Simulation summary

* Hf₃GeO₈ (space group P4̄3m, No. 215), neutral missing Hf atom, periodic cell with 24 atoms: GGA-PBE calculated widest gap near the Fermi level 4.116 eV, calculated gap between filled and empty levels 0.000 eV
* Ga5NP3As (space group Imm2), (100) surface, 3.8 Å film: optB88-vdW ionization potential 5.20 eV